{"formula": "monoclinic W₂GdRbO₈", "sg": "C2/c", "xc": "r²SCAN+U+rVV10", "remark": "the magnetic order is undecided", "net spin moment [μ_B/atom]": 0.0}
{"formula": "monoclinic Cd₁₁Hg₁₂SrO₂₄ (3 3 2̄)", "sg": "C2/m", "xc": "r²SCAN", "ionisation energy [eV]": 5.2}
{"formula": "monoclinic RbO₆", "sg": "C2/c", "xc": "r²SCAN", "modulus of elasticity in shear [GPa]": 8, "Young modulus [GPa]": 20}
{"formula": "tetragonal NiHo₂Sb₄", "sg": "P4̄m2", "xc": "r²SCAN+rVV10", "mass per unit volume [g/cm³]": 8.59, "energy relative to competing phases [meV/atom]": 26, "DOS at the Fermi level [per eV per atom]": 0.40}
{"formula": "rhombohedral Sb₂Se₂S", "sg": "R3̄m", "xc": "r²SCAN+D4", "E_exf per unit area [meV/Å²]": 16.3}
{"formula": "monoclinic Ti₄CaN₆", "sg": "C2/m", "xc": "r²SCAN", "formation enthalpy [eV atom⁻¹]": -1.7}
{"formula": "tetragonal Mg₁₂Ba", "sg": "I4/mmm", "xc": "r²SCAN+rVV10", "calculated bandgap energy [eV]": 0.0}
{"formula": "orthorhombic Cs₂Te₂ (1 1 0)", "sg": "Pbam", "xc": "r²SCAN", "γ_surf [J/m²]": 0.2}
{"formula": "monoclinic Sn₂Mg₂As₃P", "sg": "C2", "xc": "r²SCAN", "formation enthalpy [eV atom⁻¹]": -0.4}
{"formula": "tetragonal HfSr₂O₄", "sg": "P4₂/ncm", "xc": "HSE06", "average volume per atom [Å^3/atom]": 15}
{"formula": "Ni47PdCu16", "sg": "I4/mmm", "xc": "r²SCAN", "average volume per atom [Å^3/atom]": 11}
{"formula": "orthorhombic Zr₅Ge₄", "sg": "Pnma", "xc": "r²SCAN", "formation enthalpy [eV atom⁻¹]": -0.9}
{"formula": "monoclinic Sn₁₅Be₁₆RhAs₃₂", "sg": "P2", "xc": "r²SCAN", "average volume per atom [Å^3/atom]": 22}
{"formula": "monoclinic Sc₄SeS₅", "sg": "C2/m", "xc": "r²SCAN", "net spin moment [μ_B/atom]": 0.0}
{"formula": "hexagonal C40 TiSi₂ (224̄3)", "xc": "r²SCAN", "work function [eV]": 4.2, "observed": "TiSi2 (Fddd): work function = 3.95 eV"}
{"formula": "Ni2ZnP", "sg": "Pnma", "case": "(110) surface, no spin", "xc": "r²SCAN", "work function [eV]": 4.9}
{"formula": "triclinic Ti₃MnNd₃NaO₁₂", "sg": "P1", "xc": "HSE06", "remark": "4f moments left out", "maximum on-site magnetic moment [μB]": 4.11, "Js [T]": 0.00, "energy by which FM order is favored over the best competing order [meV per magnetic atom]": -4}
{"formula": "beta-Rh₂As (2 1 0)", "xc": "RPBE", "H adsorption energy (RPBE) [eV]": -0.55, "adsorption energy of CH₃ calculated with the RPBE functional [eV]": 0.78, "RPBE adsorption energy of H relative to that of CH₃ [eV]": -1.33}
{"formula": "Na2HgO2", "sg": "I4/mmm", "xc": "r²SCAN", "net spin moment [μ_B/atom]": 0.0}
{"formula": "tetragonal LiNaO (0 0 1)", "sg": "P4/nmm", "xc": "r²SCAN", "γ_surf [J/m²]": 0.5}
{"formula": "cubic SnGaPd", "sg": "F4̄3m", "xc": "r²SCAN+rVV10", "formation enthalpy [eV atom⁻¹]": -0.4}
{"formula": "tetragonal Bi₅ThLa₄", "sg": "I4/m", "xc": "r²SCAN+rVV10", "Wulff shape elongation": 1, "particle flatness (Wulff model)": 1.01, "Wulff-averaged surface energy [J/m²]": 0.677, "formation energy of a 5 nm nanoparticle [eV atom⁻¹]": -0.990, "Wulff shape sphericity Ψ": 0.81}
{"formula": "rhombohedral NiCsAsO₄", "sg": "R3̄", "xc": "HSE06", "calculated minimum direct band gap [eV]": 4.78, "mass per unit volume [g/cm³]": 4.70, "energy relative to competing phases [meV/atom]": -33}
{"formula": "trigonal Ti₂HfN₃", "sg": "P3̄m1", "xc": "r²SCAN", "formation enthalpy [eV atom⁻¹]": -1.9}
{"formula": "orthorhombic Cu₂GeS₃", "sg": "Imm2", "xc": "r²SCAN", "modulus of elasticity in shear [GPa]": 36, "Young modulus [GPa]": 94}
{"formula": "monoclinic Ni₅B₂ (3 0 1̄)", "sg": "C2/c", "case": "no spin", "xc": "r²SCAN", "γ_surf [J/m²]": 2.7}
{"formula": "δ-Sb₂Te (011̄3)", "xc": "vdW-DF3-opt2", "γ_surf [J/m²]": 0.5}
{"formula": "triclinic Ni₇MgLi₆O₁₆", "sg": "P1̄", "xc": "r²SCAN", "calculated bandgap energy [eV]": 0.5}
{"formula": "monoclinic GePN₃", "sg": "P2₁", "xc": "r²SCAN", "formation enthalpy [eV atom⁻¹]": -0.3}
{"formula": "tetragonal Mo₂TaO₆", "sg": "P4₂/mnm", "case": "no spin", "xc": "HSE06", "calculated bandgap energy [eV]": 0.0}
{"formula": "monoclinic V₃CsO₈", "sg": "P2₁/m", "xc": "r²SCAN", "mass per unit volume [g/cm³]": 3.89, "energy relative to competing phases [meV/atom]": -15, "cohesive energy [eV atom⁻¹]": 5.66}
{"formula": "tetragonal HfNa₄Se₄", "sg": "P4₂/nmc", "xc": "HSE06", "calculated bandgap energy [eV]": 3.2}